{"compound": "(101)-oriented In2SeS2 surface", "space_group": "I4_1md", "method": "DFT (r2SCAN)", "remark": "may be polar", "surface energy γ [J/m2]": 0.52}
{"compound": "BaAg2GeS4", "space_group": "I-42m", "system": "(001) surface", "method": "r2SCAN+rVV10", "remark": "may be polar", "surface energy γ [J/m2]": 0.87}
{"compound": "(210)-oriented Sn3Ge surface", "space_group": "P-4m2", "method": "r2SCAN+rVV10", "surface energy γ [J/m2]": 0.83}
{"compound": "(211)-oriented body-centered cubic V surface", "method": "DFT-PBEsol", "surface energy γ [J/m2]": 3.02, "observed": "V (bcc, Im-3m): mean surface energy = 2.5 J/m²"}